DFT results

Crystal; Symmetry; Case; Method; Remark; Result
Co4Ni4N; I4/mmm; +2.4% uniaxial strain along [001]; HSE06; -; "D(E) averaged from about 0.2 eV below to about 0.2 eV above EF 0.340 states/eV per atom; spin polarization ratio near the Fermi energy -44.77 %; maximum atom-resolved spin moment 2.140 μB"
monoclinic Cu1 Te4 Ti2; #12; -; r2SCAN; -; "D(E) averaged from about 0.2 eV below to about 0.2 eV above EF 0.724 states/eV per atom; Hill shear modulus 27.89 GPa; polycrystalline Young's modulus (Hill) 71.53 GPa; Poisson's ratio from the Hill-averaged bulk and shear moduli 0.282; longitudinal sound velocity vl (polycrystalline) 3.747 km/s; polycrystalline transverse sound velocity 2.063 km/s"
monoclinic Al1 Cu1 Ti2; #11; uniaxial [100] strain of +2.4%; r2SCAN; -; "D(E) averaged from about 0.2 eV below to about 0.2 eV above EF 0.719 states/eV per atom; E_strain 3.257 meV atom⁻¹; uniaxial stress σ (positive in tension) 2.644 GPa"
cubic Pt7 Zr1; #225; uniaxial [111] strain of -3%; PBEsol; -; "D(E) averaged from about 0.2 eV below to about 0.2 eV above EF 0.963 states/eV per atom; E_strain 12.78 meV atom⁻¹; uniaxial stress σ (positive in tension) -8.846 GPa"
Cu8Ga; I4/mmm; -; r2SCAN+rVV10; -; D(E) averaged from about 0.2 eV below to about 0.2 eV above EF 0.312 states/eV per atom
rhombohedral Ag3 Ga4 Pt1; #146; -; r2SCAN; -; D(E) averaged from about 0.2 eV below to about 0.2 eV above EF 0.362 states/eV per atom
tetragonal Cd1 Hf1 Mg2; #123; -; HSE06; -; "D(E) averaged from about 0.2 eV below to about 0.2 eV above EF 0.480 states/eV per atom; ⟨vF⟩ 5.951 10⁵ m/s; C11 83.71 GPa; C12 84.42 GPa; C13 42.05 GPa; C33 105.7 GPa"
Cu2GeSTe2; Imm2; +2.25% shear strain between [100] and [010]; r2SCAN; -; "D(E) averaged from about 0.2 eV below to about 0.2 eV above EF 0.256 states/eV per atom; E_strain 0.724 meV atom⁻¹; σ_shear 0.433 GPa"
D0a MoNi₃; -; -; LDA; -; D(E) averaged from about 0.2 eV below to about 0.2 eV above EF 0.767 states/eV per atom
MnRu2PdCo2; P4mm; -; PBEsol; not the ground state; "D(E) averaged from about 0.2 eV below to about 0.2 eV above EF 1.350 states/eV per atom; spin polarization ratio near the Fermi energy -4.89 %; maximum atom-resolved spin moment 2.743 μB; magnetocrystalline anisotropy energy (positive for an easy axis) -0.010 meV atom⁻¹; MAE density (easy axis if positive) -0.125 MJ/m³; mL (most magnetic element) 0.017 μB"
hexagonal Ga1 Pd2 Sc3 Zn3; #174; -; r2SCAN+SOC; doubtful; D(E) averaged from about 0.2 eV below to about 0.2 eV above EF 0.555 states/eV per atom
cubic Bi1 O1 Sc3; #221; using the Sc₃InO cell parameters; MS1; -; D(E) averaged from about 0.2 eV below to about 0.2 eV above EF 1.069 states/eV per atom
orthorhombic Co3 Ge1; #63; spin polarization neglected; SOGGA11; -; "D(E) averaged from about 0.2 eV below to about 0.2 eV above EF 2.323 states/eV per atom; ΔE vs. the FM-initialized calculation 103.0 meV per Co atom"
tetragonal Cd2 Ru1 Zn4; #139; -; HSE06; -; "D(E) averaged from about 0.2 eV below to about 0.2 eV above EF 0.345 states/eV per atom; Hill shear modulus 49.14 GPa; polycrystalline Young's modulus (Hill) 126.0 GPa; C11 180.7 GPa; C12 34.23 GPa; C13 74.37 GPa"
monoclinic Ag1 Cu1 Ru6; #12; using the Co₆AgCu cell parameters; HSE06; -; D(E) averaged from about 0.2 eV below to about 0.2 eV above EF 0.951 states/eV per atom
monoclinic Cu7 Hg3; #12; uniaxial [001] strain of +3%; SOGGA11; -; D(E) averaged from about 0.2 eV below to about 0.2 eV above EF 0.285 states/eV per atom
FeCo2Pt4Ni; P2/m; -0.5% biaxial strain in the (100) plane; N12; -; "D(E) averaged from about 0.2 eV below to about 0.2 eV above EF 1.165 states/eV per atom; spin polarization ratio near the Fermi energy -58.79 %; maximum atom-resolved spin moment 2.757 μB"
tetragonal Mo2 N1; #141; -; LDA; -; D(E) averaged from about 0.2 eV below to about 0.2 eV above EF 0.717 states/eV per atom
hexagonal Mn1 Mo1 P2; #194; -; r2SCAN; -; "D(E) averaged from about 0.2 eV below to about 0.2 eV above EF 0.450 states/eV per atom; Hill shear modulus 111.4 GPa; polycrystalline Young's modulus (Hill) 267.9 GPa; C11 247.1 GPa; C12 57.84 GPa; C13 119.2 GPa"
Mg5Hg3; Cmmm; -; r2SCAN; -; D(E) averaged from about 0.2 eV below to about 0.2 eV above EF 0.305 states/eV per atom
tetragonal Fe1 Ga2 Pt1; #123; using the FeNiGa₂ cell parameters; v2-sregTM; -; "D(E) averaged from about 0.2 eV below to about 0.2 eV above EF 0.304 states/eV per atom; ⟨vF⟩ 4.125 10⁵ m/s; maximum atom-resolved spin moment 0.001 μB"
hexagonal Co1 Pd6 Ta1; #187; -; HSE06; doubtful: the run may have ended in a false, metastable or unconverged electronic or spin state; "D(E) averaged from about 0.2 eV below to about 0.2 eV above EF 0.426 states/eV per atom; spin polarization ratio near the Fermi energy -44.97 %"
monoclinic Al2 Ga1 Hf2 W1; #12; [001]–[010] shear strain: +2.25%; HISS+SOC; -; "D(E) averaged from about 0.2 eV below to about 0.2 eV above EF 0.418 states/eV per atom; E_strain 2.889 meV atom⁻¹; σ_shear 2.404 GPa"
trigonal C4 Ti3 V3; #156; -; r2SCAN; -; "D(E) averaged from about 0.2 eV below to about 0.2 eV above EF 0.451 states/eV per atom; spin polarization ratio near the Fermi energy 1.56 %; maximum atom-resolved spin moment 0.880 μB"
trigonal Pt2 S1 Se5 V1; #156; using the TaPt₂SSe₅ cell parameters; BEEF-vdW; doubtful: it relaxed to a cell whose proportions differ from the given one's by over 8%; "D(E) averaged from about 0.2 eV below to about 0.2 eV above EF 0.382 states/eV per atom; spin polarization ratio near the Fermi energy 55.18 %; maximum atom-resolved spin moment 1.337 μB"
hexagonal As1 Au1 Sr1; #187; pressure: 1 GPa; vdW-DF3-opt2; -; D(E) averaged from about 0.2 eV below to about 0.2 eV above EF 0.143 states/eV per atom
Cd3PtGa3Ge2; P-62m; at 3 GPa; PBEsol; doubtful; D(E) averaged from about 0.2 eV below to about 0.2 eV above EF 0.420 states/eV per atom
rhombohedral C5 Nb4 Ti1; #166; -; HSE06; -; D(E) averaged from about 0.2 eV below to about 0.2 eV above EF 0.235 states/eV per atom
CuNiSn; P-62m; on the lattice of PdNiSn; TASK; -; D(E) averaged from about 0.2 eV below to about 0.2 eV above EF 0.512 states/eV per atom
monoclinic Ni1 Pd4 Se1; #12; using the Pd₄PtSe cell parameters; WC; -; D(E) averaged from about 0.2 eV below to about 0.2 eV above EF 1.024 states/eV per atom
rhombohedral B2 Mo1 O6 Sn1; #148; -; PBEsol; -; "D(E) averaged from about 0.2 eV below to about 0.2 eV above EF 0.427 states/eV per atom; spin polarization ratio near the Fermi energy 100 %; maximum atom-resolved spin moment 1.092 μB"
hexagonal Fe1 Y1; #194; -; WC; -; "D(E) averaged from about 0.2 eV below to about 0.2 eV above EF 1.047 states/eV per atom; ⟨vF⟩ 2.892 10⁵ m/s"